Formula  Symmetry  Theory  DOS within ~0.2 eV of E$_F$ [states/eV per atom]  Average v$_F$ [10⁵ m/s]  Intraband plasma frequency ω$_p$ (isotropic average) [eV]  ρ$_{0λ}$ averaged over transport directions [10⁻¹⁶ Ω m²]
intermetallic NbTa  No. 65  r2SCAN  1.359  5.507  8.723  4.238